First-principles data

formula & symmetry & method & result \\
\hline
C11H24Cl6Ga2Te2 & P-1 & rVV10 & electron effective mass m* 1.78 m0 \\
CrPd2 & Fmmm & rMGGAC & total magnetic moment per atom 0.0 Bohr magnetons per atom \\